We ran HSE06 on tetragonal Ca5Mg4Al [P4/mmm] and found that its formation energy is -0.10 eV per atom.
When MgCdZn2S4 [I-42m] is calculated with SCAN+rVV10 (remark: doubtful: it includes the strain energy of another functional's geometry), the formation energy is -1.09 eV per atom.
We ran WC on tetragonal PbZn4S3Te2 [I4/mmm] (remark: doubtful: it includes the strain energy of another functional's geometry) and found that its formation energy is -0.36 eV per atom.
We ran rev-vdW-DF2 on monoclinic Al3AsSeS2 [Cm] and found that its formation energy is -0.42 eV per atom.
When tetragonal Mg4S2SeTe [P4/mmm] is calculated with WC (remark: doubtful: it includes the strain energy of another functional's geometry), the formation energy is -1.25 eV per atom.
We ran MACE-MPA-0 (machine-learned potential) on trigonal Sr3TiAl2O9 [P-3m1] and found that its formation energy is -2.95 eV per atom.
We ran PET-OMAD-S (machine-learned potential) on Sr2Pd2Ag [P4/mbm] and found that its formation energy is -0.42 eV per atom.
When orthorhombic CaInBr3 [Pnma] is calculated with PBEsol, the formation energy is -1.60 eV per atom.
When orthorhombic Au2TeS [Cmc21] is calculated with PBEsol, the formation energy is 0.07 eV per atom.
When Ni6Al5Si [Cmmm] is calculated with MACE-MPA-0 (machine-learned potential), the formation energy is -0.62 eV per atom.
When triclinic SbAs7O12 [P1] is calculated with PBEsol+D3 (remark: doubtful: it includes the strain energy of another functional's geometry), the formation energy is -1.05 eV per atom.
When rhombohedral lithium aluminum disulfide [R-3m] is calculated with PBEsol, the formation energy is -1.09 eV per atom.
When monoclinic Mg2Al3GaTe8 [C2] is calculated with LDA (remark: doubtful: it includes the strain energy of another functional's geometry), the formation energy is -0.49 eV per atom.
We ran HSE06 on tetragonal V2MnPd9 [P4/mmm] and found that its formation energy is -0.49 eV per atom.
We ran HSE06 on HfZrW2Si2 [Amm2] and found that its formation energy is -0.11 eV per atom.
We ran HSE06 on ZrTiPd2Si2 [P-4m2] and found that its formation energy is -0.83 eV per atom.
We ran r2SCAN on monoclinic Sr2ZrSnO6 [C2/m] and found that its formation energy is -3.05 eV per atom.
We ran PET-MAD-S 1.6+D3(BJ) (machine-learned potential) on triclinic C6H5IN2 [P-1] and found that its formation energy is -0.02 eV per atom.
We ran PET-OMat-S (machine-learned potential) on tetragonal UCoSb2 [P4/nmm] (remark: not the ground state) and found that its formation energy is -0.28 eV per atom.
We ran PBEsol on hexagonal Ta3Pd2PtIn3 [P-62m] and found that its formation energy is -0.14 eV per atom.
We ran rev-vdW-DF2 on trigonal InHBrI [P3m1] and found that its formation energy is -0.26 eV per atom.
We ran SevenNet-0 (machine-learned potential) on trigonal Co2NiAl3 [P3m1] and found that its formation energy is -0.08 eV per atom.
We ran PBEsol on Tl2CaPbBr6 [Fm-3m] and found that its formation energy is -1.21 eV per atom.
We ran PET-OMat-S (machine-learned potential) on Ti2Zr2Se7Te [Pm] (remark: doubtful: it includes the strain energy of another functional's geometry) and found that its formation energy is -1.16 eV per atom.